{"compound": "MnS", "space_group": "P6_3mc, hexagonal", "method": "LDA+SOC", "remark": "not the ground state", "net moment [μB/atom]": 2.46}
{"compound": "Ti5Ru3", "space_group": "P4/mmm, tetragonal", "method": "DFT (PBEsol)", "lowest optical phonon at the zone centre (negative if imaginary) [cm⁻¹]": 86.00}
{"compound": "TaNbPd", "space_group": "P4/nmm, tetragonal", "method": "DFT-LDA", "remark": "doubtful: it includes the strain energy of another functional's geometry", "energy of formation [eV/atom]": -0.25}
{"compound": "Sr2Co3Ag4", "space_group": "Fmmm", "method": "HSE12", "remark": "not the ground state", "net moment [μB/atom]": 0.55}
{"compound": "La2MnZnAs2Se2", "space_group": "P-4m2", "method": "DFT (PBEsol)", "remark": "not the ground state", "density of states within about 0.4 eV of the Fermi level [states/eV per atom]": 0.655, "largest spin moment on one atom [μB]": 3.210, "magnetocrystalline anisotropy (positive for an easy axis) [meV/atom]": -0.041, "magnetocrystalline anisotropy per volume (positive for an easy axis) [MJ/m³]": -0.311, "orbital moment of the most magnetic element [μB]": 0.054}
{"compound": "Co2In3MnS8", "space_group": "R-3m", "method": "SevenNet-l3i5 (machine-learned potential)", "shear modulus (Hill average) [GPa]": 21.24, "Young's modulus (Hill average) [GPa]": 57.55, "elastic constant C11 [GPa]": 96.41, "elastic constant C12 [GPa]": 47.16, "elastic constant C13 [GPa]": 49.75, "elastic constant C33 [GPa]": 108.2}
{"compound": "TaPd2Ni", "space_group": "I4/mmm", "method": "DFT (PBEsol)", "elastic Debye temperature [K]": 384.0}
{"compound": "La3CuSnSe7", "space_group": "P6_3, hexagonal", "method": "r2SCAN meta-GGA", "volume [Å³/atom]": 26.6}